Simulation summary

formula	symmetry	system	method	remark	net spin magnetisation per cell [Bohr magnetons]
ordered Mg₀.₅Zn₀.₅O	R3̄m	N_O defect (next to 3 Mg and 3 Zn), substituted fraction x = 1/16	DFT (LDA)	doubtful	0.989